When Al2Ga(001) (C2/c, No. 15) (9.2 Å film) is calculated with MACE-MPA-0 (machine-learned potential), the surface energy γ is 0.62 J m⁻².
When PtZrGe2(100) (Pmn2_1, No. 31) (4.1 Å film) is calculated with GGA-PBE, the calculated band gap E_g is 0.00 eV.